{"compound": "Ga1 Se1", "system": "Zn incorporated on the Ga sublattice in a sheet, sublattice concentration 1/18", "method": "PBEsol", "remark": "doubtful", "workfunction [eV]": 5.45}
{"compound": "Al2 Ga1 N3", "space_group": "P-3m1, trigonal", "system": "(11-20) surface plane, 8.7 Å thick layer", "method": "PBEsol+D3", "ionization potential [eV]": 4.70}
{"compound": "Ga2 In1 N6 Sc3", "space_group": "C2, monoclinic", "method": "PBE", "conduction-band effective mass [m₀]": 0.56}
{"compound": "Mo3 Nb1 O8", "system": "isolated sheet", "method": "optB88-vdW", "workfunction [eV]": 7.71}
{"compound": "Ba1 Cd2 Sb2", "space_group": "P-3m1, trigonal", "system": "(10-11) surface plane, 7.3 Å thick layer", "method": "LDA", "ionization potential [eV]": 3.81}
{"compound": "Al3P2As", "space_group": "Imm2", "system": "(010) surface, 11.8 Å film", "method": "WC", "conduction band minimum below the vacuum level [eV]": 4.48}
{"compound": "ordered In0.8Al0.2Sb", "space_group": "Cm, monoclinic", "method": "vdW-DF-C09", "computed band gap [eV]": 0.00}
{"compound": "SnSi7", "space_group": "Cmm2", "system": "(010) surface, 19.0 Å film, hydrogen-capped", "method": "PBEsol", "conduction band minimum below the vacuum level [eV]": 3.97}
{"compound": "ordered Ga0.5Al0.5N", "space_group": "P3m1, trigonal", "system": "O incorporated on the N sublattice (next to 1 Al and 3 Ga), 25% O doping, +0.5% biaxial strain in the (0001) plane", "method": "PBEsol", "lattice parameter along the a axis [angstrom]": 3.162, "cell length c [angstrom]": 5.269, "average distance from the dopant site to its 4 nearest neighbors [angstrom]": 2.027, "relative change in mean atomic volume [%]": 3.667}
{"compound": "Mg1 Nb1 O6 Ta1", "space_group": "P-42_1m, tetragonal", "system": "Zr incorporated on the Nb sublattice, sublattice concentration 1/4", "method": "r2SCAN", "energy of substitution [eV]": 0.44}
{"compound": "Cs2MgZnF6", "space_group": "Fm-3m", "method": "r2SCAN", "conduction-band effective mass [m₀]": 0.51}
{"compound": "Al1 As1 Ga1 N1", "space_group": "Cm, monoclinic", "method": "PET-OMAD-S (machine-learned potential)", "ΔH_mix relative to GaAlN2 (P3m1) and GaAlAs2 (P3m1) [meV atom⁻¹]": 158.7}